1. In1 Mg8 Pd2 Pt4 Zn1 (P2/m, no. 10): PET-MAD-S 1.6 (machine-learned potential) Voigt–Reuss–Hill shear modulus 27.50 GPa, VRH Young's modulus 74.98 GPa, ω_max(Γ) of the simulation cell 313.7 1/cm, mixing energy relative to Mg4Pt2PdIn and Mg4Pt2PdZn in the R-3m structure 1.454 meV/atom, polycrystalline Poisson's ratio ν (Hill average) 0.363, vL (polycrystal) 3.834 km/s